non-crystalline In–Ga–Zn oxide with [In]:[Ga]:[Zn] = 1:4:1, O atom (bonded to 1 In and 2 Ga; 2.87 Å from the defect) at an O vacancy (charge +2; the missing O was bonded to 3 Ga; nearest metals Ga at 2.4 Å, Ga at 2.8 Å, Ga at 2.9 Å, Ga at 3.2 Å and Ga at 3.3 Å); DFT (r2SCAN) (remark: such values missed their lab check; a learned potential made the glass; includes a lasting rearrangement of the glass); quadrupole coupling C_Q of ¹⁷O 5.09 MHz; field-gradient asymmetry η 0.68
a-InGaO (In:Ga = 2:1), O atom (bonded to 3 In and 1 Ga at 1.91 to 2.52 Å), pristine, quenched model 4; HSE06 on r2SCAN geometries (remark: such values missed their lab check; a learned potential made the glass; the sign means little, as η is near 1); quadrupole coupling C_Q of ¹⁷O 3.11 MHz